Computed values

Compound  System  Method  Remark  Intensity-weighted mean harmonic frequency [1/cm]
α-cristobalite SiO2(101) with 4.9 single silanols per nm²  band of the antisymmetric C-H stretch of CH3 bonded to O (4 modes per cell) at the reacting site after the step O-Hf(OMe)3* → O-HfH(OMe)2* + H2C=O (earlier: Hf(OMe)4 monomer binds at O-H and loses OMe as MeOH), 1.6 nm² cell  rev-vdW-DF2  such values missed their lab check in r2SCAN+rVV10; the product may have lower forms  2989